{"compound": "orthorhombic LaYMn2Co2Sb4", "space_group": "C222", "method": "PBEsol", "remark": "without LO-TO splitting", "maximum zone-center phonon frequency (no LO-TO splitting) [cm⁻¹]": 264}
{"compound": "hexagonal intermetallic TiPdPt", "space_group": "P63/mmc", "method": "PET-OMAD-S (machine-learned potential)", "remark": "without LO-TO splitting", "maximum zone-center phonon frequency (no LO-TO splitting) [cm⁻¹]": 256}
{"compound": "trigonal indium tin antimonide InSnSb", "space_group": "P3m1", "system": "ε_[0001] = +1.5%, uniaxial", "method": "SevenNet-0 (machine-learned potential)", "remark": "without LO-TO splitting", "maximum zone-center phonon frequency (no LO-TO splitting) [cm⁻¹]": 103}
{"compound": "rhombohedral Sr2BiSbO6", "space_group": "R-3", "method": "HISS", "remark": "without LO-TO splitting", "maximum zone-center phonon frequency (no LO-TO splitting) [cm⁻¹]": 741}
{"compound": "In3Ga2P2Sb3", "space_group": "R3m", "method": "SevenNet-l3i5 (machine-learned potential)", "remark": "without LO-TO splitting", "maximum zone-center phonon frequency (no LO-TO splitting) [cm⁻¹]": 312}
{"compound": "In4P2AsSb", "space_group": "P3m1", "method": "HSE06", "remark": "without LO-TO splitting", "maximum zone-center phonon frequency (no LO-TO splitting) [cm⁻¹]": 326}
{"compound": "rhombohedral Ga4AlBN6", "space_group": "R3", "system": "ε_[0001] = -2%, uniaxial", "method": "r²SCAN", "remark": "without LO-TO splitting", "maximum zone-center phonon frequency (no LO-TO splitting) [cm⁻¹]": 822}
{"compound": "tetragonal molybdenum ruthenium silicide MoRu3Si2", "space_group": "P4/mmm", "method": "HSE06", "remark": "without LO-TO splitting", "maximum zone-center phonon frequency (no LO-TO splitting) [cm⁻¹]": 420}
{"compound": "rhombohedral ordered AlAs0.2Sb0.8", "space_group": "R3m", "system": "pressure: 1.5 GPa", "method": "r²SCAN", "remark": "without LO-TO splitting", "maximum zone-center phonon frequency (no LO-TO splitting) [cm⁻¹]": 370}
{"compound": "monoclinic cesium rubidium gold bromide CsRb2Au3Br6", "space_group": "C2/m", "method": "PBEsol", "remark": "without LO-TO splitting", "maximum zone-center phonon frequency (no LO-TO splitting) [cm⁻¹]": 254}
{"compound": "rhombohedral cesium iridium telluride CsIrTe2", "space_group": "R-3m", "system": "ε_[0001] = +2.25%, uniaxial", "method": "r2SCAN+D3(BJ)-ATM", "remark": "without LO-TO splitting", "maximum zone-center phonon frequency (no LO-TO splitting) [cm⁻¹]": 175}
{"compound": "tetragonal intermetallic LaAgGa2Al", "space_group": "I-4m2", "method": "PBEsol", "remark": "without LO-TO splitting", "maximum zone-center phonon frequency (no LO-TO splitting) [cm⁻¹]": 263}